Computed values

| Compound | Symmetry | Case | Theory | Calculated band gap [eV] |
|---|---|---|---|---|
| Y3Zn2Ga | P4/mmm | - | HSE06 | 0.0 |
| YScPd2 | - | (110) film, about 7 Å thick, with Cu for the outermost Pd | r2SCAN | 0.0 |
| (11-20)-oriented SrPtZn surface | P-6m2 | 8.6-Å-thick slab | r2SCAN | 0.0 |
| LaYS3 | P21/m | (110) surface, 10.6 Å film | TASK | 2.5 |